First-principles data

Ir1 Ru3 Si4 [Pm] by DFT-LDA => calculated band gap 0.00 eV
O6 Pb1 Sn2 Sr1 [I-42m] by r²SCAN+rVV10 => calculated band gap 2.16 eV
ordered Hg0.25Zn0.75Te [Cm] by DFT (PBE) => calculated band gap 0.49 eV
ordered WS1.75Se0.25 [P3m1], under biaxial strain of +2.4% in the (0001) plane, other dimensions fixed by HSE06@PBE => calculated band gap 0.97 eV
Ge1 Sb2 Se1 Te3 [Imm2] by DFT (PBE) => calculated band gap 0.00 eV
As1 Ga1 In3 Sb3 [Amm2] by DFT (r2SCAN) => calculated band gap 0.00 eV
SrRuO3 [I4/mcm], +3% uniaxial strain along [110] by PW91 => calculated band gap 0.00 eV; vs experiment: unstrained SrRuO3 (Pnma): band gap = 0 eV (a metal, no gap)
C3 Hf2 W2 [R-3m], +0.5% [0001] uniaxial strain by DFT (PBEsol) => calculated band gap 0.00 eV